compound & case & method & Si-O Wiberg bond order (bond to the leaving group) & intrinsic atomic orbital partial charge on the central silicon atom [e] & q$_{IAO}$(leaving O) [e] \\
\hline
Si(OH)F$_{2}$-OSiH$_{3}$ cluster (model for SiO$_{2}$) at the second transition state of aqueous Si-O bond cleavage by acid hydrolysis with H$_{3}$O⁺ & no further explicit waters, etchant at 1 mol/L, associative path; at this point: Si-O breaks and H transfer & ωB97M-V/SMD//B3LYP-D4 & 0.11 & 2.11 & -0.88 \\